| compound | space group | system | functional | remark | result |
|---|---|---|---|---|---|
| hexagonal BaRuO3 (barium ruthenate) | P63mc, hexagonal | F on the O site (FO), 16.7% F doping | HSE06 | - | density of states within about 0.4 eV of the Fermi energy 0.222 states/eV per atom |
| rhombohedral Ta3TiVC5 | R3m, rhombohedral | Hf on the Ta site (Hf_{Ta}) (site 3 of 3), substituted fraction x = 1/12 | r2SCAN+SOC | doubtful: the cells may differ in a second way, such as a distortion that only some of them made, so their differences needn't come from the stated change | density of states within about 0.4 eV of the Fermi energy 0.315 states/eV per atom |
| tetragonal La2Pd3AuAs4 | P-4m2, tetragonal | - | r2SCAN+D3(BJ)-ATM+SOC | - | density of states within about 0.4 eV of the Fermi energy 0.355 states/eV per atom |
| triclinic KCl3 (potassium trichloride) | P-1, triclinic | (001) surface, 15.2 Å thin film | GW (G0W0@r2SCAN) | - | calculated Eg (direct) 5.974 eV |
| monoclinic MgMn2Cl6 | C2/m, monoclinic | - | vdW-DF2 | not the ground state; doubtful | hole conductivity effective mass (directional harmonic mean) 3.027 mₑ |
| Hf4CoZn | P4/mmm | - | r2SCAN | - | density of states within about 0.4 eV of the Fermi energy 0.627 states/eV per atom; degree of spin polarisation around EF -4.46 %; Hill shear modulus 66.01 GPa; E_VRH 168.2 GPa; elastic stiffness coefficient c11 223.4 GPa; elastic stiffness coefficient c12 59.43 GPa |
| YIr2O6 | P-31m | (11-20) surface, 5.2 Å film | LDA | not the ground state; doubtful | work function 5.85 eV |
| AlB2-type ZrB2 | P6/mmm | - | r2SCAN+SOC | - | density of states within about 0.4 eV of the Fermi energy 0.099 states/eV per atom |
| Sc5Ga2N7 | C2/m | (001) surface, 13.7 Å film | HSE06 | - | VBM depth below vacuum 4.13 eV |
| BaPt2As2 | I4/mmm | neutral As vacancy (4-fold site), 30-atom cell | r2SCAN | - | density of states within about 0.4 eV of the Fermi energy 0.399 states/eV per atom |
| KNaCu2Te2 | P-3m1 | (11-20) surface, 8.8 Å film | HSE06 | - | CBM depth below vacuum 2.40 eV |
| H2CuSeO5 | P-1 | S substituting for O (site 5 of 5), 1 in 20 | r2SCAN | - | calculated largest Eg near the Fermi energy 1.252 eV; calculated gap between the highest occupied and lowest unoccupied levels 0.969 eV |
| tetragonal Hf2NbAg | P4/mmm, tetragonal | neutral Nb vacancy defect (VNb), 32-atom supercell | r2SCAN | - | density of states within about 0.4 eV of the Fermi energy 0.989 states/eV per atom |
| cubic Ti3Cu2O (001) surface | P4132, cubic | 6.6 Å thin film | MACE-MPA-0 (machine-learned potential) | - | γ_surf 1.91 J m⁻² |
| Sr3NiAg | P-1 | neutral B interstitial, 30-atom cell | PBEsol | - | density of states within about 0.4 eV of the Fermi energy 0.784 states/eV per atom |
| rhombohedral CrWN2 (11-20) surface | R3m, rhombohedral | 7.1 Å thin film | r2SCAN | not the ground state | density of states within about 0.2 eV of the Fermi energy 0.326 states/eV per atom; degree of spin polarisation around EF 79.69 %; largest atomic spin magnetic moment 3.129 μB |
| PdIn | Pm-3m | - | LDA | - | density of states within about 0.4 eV of the Fermi energy 0.336 states/eV per atom |
| trigonal ScCoP | P31m, trigonal | neutral P vacancy defect (VP) (next to 6 Co and 3 Sc), 27-atom supercell, elemental reference states | PBEsol | - | E_form 3.09 eV |
| hexagonal Zr4ZnGaC2 (11-20) surface | P-6m2, hexagonal | 4.9 Å thin film | PBEsol | - | density of states within about 0.2 eV of the Fermi energy 0.874 states/eV per atom |
| monoclinic Ba2WO3F4 | Cc, monoclinic | Se on the O site (SeO) (site 3 of 3), substituted fraction x = 1/12 | WC | - | calculated largest Eg near the Fermi energy 2.315 eV; calculated gap between the highest occupied and lowest unoccupied levels 2.315 eV |
| trigonal CdMn2Br6 | P-31m, trigonal | nanosheet, 1-layer | HISS | doubtful | electron effective mass m* 0.46 mₑ |
| rhombohedral Ga2SeS | R3m, rhombohedral | nanosheet, 1-layer | r2SCAN+D3(BJ) | doubtful | VBM depth below vacuum 6.16 eV |
| Rh2Pd | I4/mmm | (100) surface, 8.1 Å film | WC | doubtful: it includes the strain energy of another functional's geometry | γ_surf 2.48 J m⁻² |
| Hf2S | P63/mmc | Y substituting for Hf, 1 in 16 | SG4 | - | density of states within about 0.4 eV of the Fermi energy 0.433 states/eV per atom |
| ThCr2Si2-type SrCo2Si2 | I4/mmm | - | BLYP | doubtful: it includes the strain energy of another functional's geometry | ΔHf -0.46 eV per atom |
| rhombohedral Mg2CdZnTe4 (11-20) surface | R3m, rhombohedral | 9.0 Å thin film | HSE06 | - | CBM depth below vacuum 3.24 eV |
| ZrMoS2Te2 | P3m1 | neutral S vacancy (next to 3 Mo), 24-atom cell, from the pure elements | r2SCAN-L | doubtful: it includes the strain energy of another functional's geometry | E_form 3.28 eV |
| orthorhombic Cs2HgClBr3 (100) surface | Immm, orthorhombic | 8.2 Å thin film | PBEsol | - | γ_surf 0.15 J m⁻² |
| Zn3As2O8 | P-1 | - | PBEsol | - | hole conductivity effective mass (directional harmonic mean) 1.682 mₑ; median optical transition energy 8.709 eV; Hill shear modulus 31.42 GPa; E_VRH 82.65 GPa; Γ-point frequency of the computational cell's topmost phonon branch 828.2 cm^-1; Poisson's ratio (Hill) 0.315 |
| monoclinic GaAl2AsSb2 | Cm, monoclinic | - | r2SCAN | - | electron effective mass m* 0.20 mₑ |
| orthorhombic Sr5Au2Ga | Fmmm, orthorhombic | neutral Sr vacancy defect (VSr) (9-fold site), 32-atom supercell | HISS | - | density of states within about 0.4 eV of the Fermi energy 0.565 states/eV per atom |
| tetragonal InAl4P5 (100) surface | I-4, tetragonal | 17.5 Å thin film | r2SCAN | - | CBM depth below vacuum 4.24 eV |